Computed values

Zr2Sc2Co3Ga (P4mm), 2 + 2 superlattice / PBEsol+DMFT / largest paramagnetic-state d-shell local moment at long times 0.597 Bohr magnetons / largest instantaneous d-shell moment m_inst 1.509 Bohr magnetons / ratio of the quasiparticle effective mass to the band mass 1.700
CaPb2Se3 (Immm) / SevenNet-0 (machine-learned potential) / Voigt–Reuss–Hill shear modulus 21.85 GPa / isotropic Young's modulus in the Voigt–Reuss–Hill (VRH) scheme 56.33 GPa / max. Γ phonon freq. (computed cell) 158.8 cm⁻¹ / ν_H 0.289 / polycrystalline longitudinal elastic wave velocity v_l 3.339 km/s / isotropic aggregate V_S 1.819 km/s
SnGeO4 (I-4m2) / HSE / E_f -1.6 eV per atom
MgNb2C (R-3m) / PET-MAD-S 1.6 (machine-learned potential) / E_f -0.4 eV per atom
NaYbSe2 (P63/mmc) / r²SCAN / electron effective mass 0.51 m₀
Hf2Ti2Te3Se3 (Pm), 1 + 1 superlattice / SevenNet-l3i5 (machine-learned potential) / E_f -1.0 eV per atom
RbAuC2 (P4/mmm) / RPA@r2SCAN / E_f 0.2 eV per atom
ScInTeSe (Pm), 2 + 2 superlattice / PET-OMat-S (machine-learned potential) / E_f -1.0 eV per atom